Crystal & Symmetry & Theory & States at Fermi level with spin-orbit coupling [per eV per atom] \\
\hline
Mg$_3$Ir$_4$Sn & Pmmm, orthorhombic & r²SCAN & 0.31 \\
ordered Au$_3$In$_{0.75}$Al$_{0.25}$ & P4/mmm, tetragonal & r²SCAN & 0.33 \\